DFT (PBE) predicts that a neutral Si vacancy (site 2 of 2) in HfZrSi2O8 (space group Pm) (24-atom cell) has a mean outward shift of the defect site's first shell of neighbours of 0.212 Å and a largest shift of a host atom of 0.483 Å. MACE-MPA-0+D3(BJ) (machine-learned potential) gives ZrHfLaNaO6 (space group I-4) a volume of 13 Å³ per atom. DFT (PBE) gives the (10-10) surface of TiNbC2 (space group R-3m) (3.6 Å film) a work function of 3.6 eV. revTPSS predicts that a (100) slab of mixed-valence perovskite AuCsBr3 (11.9 Å film) (remark: doubtful: it includes the strain energy of another functional's geometry) has a surface energy of 0.1 J/m². DFT (PBEsol) predicts that the (001) surface of PbF2 (space group P41212) (12.1 Å film) has a surface energy of 0.3 J/m². HSE06@PBE gives a (100) slab of monoclinic AlGaO3 (11.8 Å film) an electron affinity of 3.4 eV. DFT (PBEsol) gives a neutral S-on-Hg antisite in CdHgSSe (space group Pmm2) (32-atom cell) a mean outward shift of the defect site's first shell of neighbours of -0.107 Å and a largest shift of a host atom of 0.631 Å. DFT (PBE) predicts that AlSc3InYN6 (space group Cm) (remark: doubtful: it includes the strain energy of another functional's geometry) has an energy of mixing from Y2Sc3AlN6 and In2Sc3AlN6 in the Cm structure of -6.344 meV/atom. r2SCAN meta-GGA predicts that a sheet of BiSbSeTe2 (remark: doubtful) has an electron affinity of 4.4 eV. DFT-LDA predicts that a sheet of SnZrSe4 (space group P2/m) (1 layer) has a cleavage energy of 0.2 J/m². DFT (PBEsol) predicts that a (001) film of Fe (about 7 Å thick, with Ti for the outermost Fe) (remark: doubtful) has a net moment of 0.8 μB per atom. r2SCAN+D3(BJ)+SOC predicts that a (11-20) slab of Ba2N (space group R-3m) (6.0 Å film) has a work function of 2.1 eV.